Simulation summary

Calculations on Mg on Ga's site with added H near the interface of amorphous HfO2 on amorphous InGaZnO4 (3.1 Å into the amorphous InGaZnO4 from interface 1) with HSE06 (remark: one site in one model; includes a wider rearrangement of the stack; not checked against measurements) yield a H binding energy relative to interstitial H 5.8 Å into a-InGaZnO4, positive if bound, EF at the CBM of a-InGaZnO4 of 0.38 eV.